Calculated properties

| Crystal | Symmetry | System | Method | Remark | E_surf [J m-2] |
|---|---|---|---|---|---|
| Fe4Co | P-3m1, no. 164 | (10-11)-oriented surface, t_film = 8.4 Å | PBEsol | doubtful | 3.45 |
| HfZrCN | P3m1, no. 156 | (11-20)-oriented surface, t_film = 4.8 Å | HSE06 | doubtful: it includes the strain energy of another functional's geometry | 3.02 |
| Ag2B2SSe3 | C2 | (100) surface, 13.5 Å film | PBEsol+D3(BJ) | doubtful: it includes the strain energy of another functional's geometry | 0.91 |
| CsAgSnCl6 | P312 | (11-20) surface, 13.6 Å film | LDA | doubtful: it includes the strain energy of another functional's geometry | 0.29 |